greenockite (CdS), (11-20) facet, 8.3 Å slab; revPBE+D3; electron affinity χ 4.02 eV [measured: CdS (P63mc): electron affinity 4.5 eV (approximate value)]
cuprite-type Ag2O, (111) facet, 8.1 Å slab; GGA-PBEsol; electron affinity χ 4.57 eV
In2GaSb3 in I-4m2, (100) surface, 9.2 Å film; GGA-PBE; electron affinity χ 4.04 eV
MgZn2O3 in Cmc21, (010) surface, 17.0 Å film; GGA-PBE; electron affinity χ 4.60 eV
GaAlN2 in P3m1, (11-20) surface, 9.5 Å film; GGA-PBE; electron affinity χ 3.57 eV
trigonal Al2As2GaP in No. 156, (11-20) facet, 4.0 Å slab; HSE06@PBE; electron affinity χ 3.38 eV
rhombohedral B4N3P in No. 166, ultrathin sheet, 1 monolayer; r2SCAN+D3(BJ) (remark: doubtful); electron affinity χ 2.37 eV
tetragonal As2Ga3P in No. 119, (100) facet, 6.0 Å slab; PBE0@PBE; electron affinity χ 4.25 eV